Simulation summary

[DFT-r2SCAN] Co3Ru4 (R-3m), (01-15) surface: surface formation energy = 2.41 J m⁻²
[the study of a defect (r2SCAN, against HSE06's band edges)] Ca3Mg2Cu2P4 (P-3m1), interstitial Ga: defect formation energy at mid-gap under the most favorable growth conditions = 3.00 eV, ΔEf of the interstitial (EF at mid-gap, μ of the pure element) = 2.91 eV
[DFT-r2SCAN] La2IrCu3 (R-3m), (01-12) surface plane: WF = 2.80 eV
[HSE06+D3] HgGa4Sb4Te (Pmn21): theoretical Eg^dir = 0.82 eV, theoretical band gap with SOC = 0.58 eV, density = 6.34 g/cm3, E_compound − E_competing phases = 8 meV per atom